Compound & Symmetry & Case & Functional & Remark & Result \\
\hline
Zn-Ti co-doped h-BN-like AlN (16.7% Zn, 16.7% Ti of cation sites), constrained to be planar & - & epitaxially strained to the (0001) plane of the wurtzite phase at -2% biaxial strain, single Al32Zn8Ti8N48 SQS & PBEsol & not checked against measurements & energy relative to the wurtzite film 442.9 meV per formula unit \\
CuAu-I ordered In0.5Ga0.5As & No. 115 & defect pair of Be substituting for Ga and an As-site vacancy, In and Ga in alternate (001) planes (the real alloy is mostly random), charge 0, atom: In with 3 As at 2.68 to 2.75 Å and 1 In at 3.02 Å, 2.1 Å from the defect & r2SCAN & the vacancy's electrons may be shared out unevenly & Bader charge of In (ground state) 0.50 e; change in the Bader charge of In (from the perfect crystal) -0.21 e \\
substitutional Ga on an Al site near the amorphous Al2O3/amorphous In3GaZn2O8 interface & - & 0.3 Å into the amorphous In3GaZn2O8 from interface 1, at a site bonded to 5 O, Fermi level at the VBM of amorphous In3GaZn2O8, against α-Ga and fcc Al & r2SCAN & one site in one model; not checked against measurements & formation energy (charge 0) 2.93 eV \\
ferroelectric orthorhombic HfO2 & - & Al substituting for Hf, total magnetic moment 2 μB for q = +1 and 1 μB for q = 0 & DD-r2SCAN & the same atoms are lower as another defect; from an extrapolated curve; such barriers missed their lab check, and real ones can be far lower & classical capture barrier from the configuration-coordinate curves (hole capture at charge 0) 0.02 eV; Marcus capture barrier (hole capture at charge 0) 0.03 eV \\
reaction Cu(dmap)2* → Cu(CH3N(CH3)CH2C(CH3)O)(dmap)* + H* on Al-terminated θ-CuAl2(001) precovered with 2.7 CH3CH(CH2)CH3 per nm² & - & 1.83 nm² cell, dmap: 1-dimethylamino-2-propoxide & harmonic transition-state theory on r2SCAN+rVV10//rev-vdW-DF2 & the same calculation in rev-vdW-DF2 missed its lab check on clean surfaces' barriers; the surface itself rearranges; the layer rearranges into a higher form than its reference, and a lower one may exist; the search may have missed a lower arrangement of the layer; may be too fast, as any rise to the separated fragments isn't counted & log10 of the forward rate constant in s⁻¹ (200 °C) -2.7; log10 of the forward rate constant in s⁻¹ (300 °C) 0.1; log10 of the forward rate constant in s⁻¹ (400 °C) 2.1 \\
cubic Cu & No. 225 & substitutional Ru-Ti pair (both on Cu sites), 108-site supercell, pair separation 4.40 Å, lattice-site separation 4.37 Å, 2 common host neighbors & r2SCAN & this method missed its lab check on indium's pairs in Cu and Ag; the interaction reaches far, so further shells and periodic images may matter & binding energy (positive if they attract) 0.091 eV \\
AlN(0001), with three F for every four top Al atoms & - & surface F atom (bonded to Al; 0.1 Å below the adsorbate-free surface's top heavy atom; one of 4 alike) beside intact adsorbed H2S, coverage 1.00 per nm² & PBEsol ΔSCF on r2SCAN+rVV10 geometries & its lab check passed, but had no case like this; the slab has an unscreened polarization field; the slab's own field lowers the top's lines by roughly 0.55 eV against the substrate's; a bond of the surface opens & core-level F 1s binding energy (from the vacuum level of the adsorbate-free surface, calibrated to one measured line) 690.57 eV \\
W substituting for Co at the Σ11 (113)[1-10] symmetric tilt grain boundary in fluorite CoSi2 & - & one solute atom per 0.94 nm² & RPBE & not checked against measurements & segregation energy from its most stable form, off the lattice sites beside an empty Co site, in bulk CoSi2 (negative if bound) (most stable site) -1.65 eV \\
ordered Hf0.5Zr0.5O2 & No. 7 & defect pair of Mg substituting for Hf and an O-site vacancy, polar orthorhombic phase, Hf and Zr in alternate (001) planes, charge -1, spin 1/2, on the O site with 2 Hf and 1 Zr at a mean 2.11 Å, about C1 symmetry, nucleus: Mg with 5 O at 2.09 to 2.19 Å, part of the defect, 3.97 Å from the atom with the most spin & HSE06 & the isotropic part lacks core polarization & isotropic ²⁵Mg hyperfine coupling a -10.9 MHz; axial ²⁵Mg hyperfine coupling b (A∥ = a + 2b) -0.78 MHz \\
Ru(10-10) with 6.5 Cl per nm² on its terrace & - & etch step *RuO3 + *Cl → RuO3Cl(g) (the Ru is an adatom, and takes Cl from the terrace), 0.92 nm² cell & r2SCAN+rVV10 & r2SCAN+rVV10's magnetism here may be an artefact; the open-shell product is less sure & zero-point correction to the reaction energy (to the separated products) -0.03 eV \\
alpha-quartz SiO2 & No. 154 & defect pair of Al substituting for Si and Hf substituting for Si, charge 0, spin 1/2, about C1 symmetry, nucleus: O with 1 Al at 1.79 Å and 1 Hf at 2.01 Å, with the most spin & PBEsol on HSE06 geometries & HSE06, which gave the structure, may spread the hole too far & isotropic ¹⁷O hyperfine coupling a -23.5 MHz; axial ¹⁷O hyperfine coupling b (A∥ = a + 2b) -74.5 MHz; quadrupole coupling eQVzz/h of ¹⁷O -8.44 MHz; net spin on the atom (in its Voronoi cell) 0.509 electrons \\
reconstructed a-InGaZnO4 surface with OH, where Cl has displaced OH at 3.4 per square nanometre & - & recoil ejection of InCl from the surface, InCl given 14.02 eV along the outward surface normal as one unit, bound by 4 In-O bonds, In 1.89 Å beneath the top atom, 1.16 nm² cell, T = 0 K, one MD run, leaving fragment counted as the kicked atoms and any ligands that stayed on them, without those that detached & r2SCAN molecular dynamics & a learned potential made the glass & kinetic energy of the departing fragment along the normal (at 122.8 fs) 2.06 eV; kinetic energy of the departing fragment along the normal (at 157.3 fs) 1.32 eV; kinetic energy of the departing fragment along the normal (at 196.3 fs) 1.24 eV \\
non-crystalline GeSe2 & - & reaction Se-Se + HBr → Se-Br + H-Se of one molecule with one Se-Se bond, at one 2.41 Å bond picked for a low transition state, with the attacked Se bonded to 1 Ge and 1 Se, and the leaving Se to 1 Ge and 1 Se at an angle of 86° to the bond, at the transition state & r2SCAN+rVV10 & a learned potential made the glass & Bader charge of the attacked Se -0.14 e; Bader charge of the leaving Se -0.23 e; Bader charge of the molecule's Br -0.45 e; Bader charge of the transferred H 0.00 e \\
gaseous SnCl3(hfac) & - & name: trichloro(hexafluoroacetylacetonato)tin & ωB97X-D3(BJ) & - & smallest Cl-Sn-O angle 84 degrees; largest Cl-Sn-O angle 169 degrees; O-Sn-O angle 80 degrees \\
amorphous Al2O3 between Mo(110) electrodes with 6.2 more O per nm² & - & Mo atom (bonded to 1 O at 2.13 Å, 1 B at 2.17 Å and 8 Mo at 2.46 to 3.01 Å; bonded to the added B; 0.3 Å into the electrode from the electrode's outer plane) at interstitial B (1.2 Å outside the electrode's outer plane) in a stack & r2SCAN ΔSCF & atoms' shifts narrowly missed their lab check; one small model of the interface; the stack has a lower, rebuilt form; includes a wider rearrangement of the stack; atoms move off their sites & core-level Mo 3d binding-energy shift (relative to the same atom without the defect) -0.58 eV \\
a-InGaZnO (In:Ga:Zn = 2:1:3) & - & O atom (bonded to 2 Ga and 1 Zn at 1.82 to 1.94 Å), pristine structure from quench run 3 & r2SCAN & such values missed their lab check; a learned potential made the glass & quadrupole coupling C_Q of ¹⁷O 5.16 MHz; field-gradient asymmetry η 0.39 \\